DFT results

| Formula | Space group | Case | Functional | Result |
|---|---|---|---|---|
| HgZn2SeTe2 | P3m1 | - | r²SCAN | calculated minimum direct energy gap 0.470 eV |
| AlGaP<sub>2</sub> | P3m1, trigonal | at 1.5 GPa | GGA-PBE | average volume per atom 20.5 Å³/atom |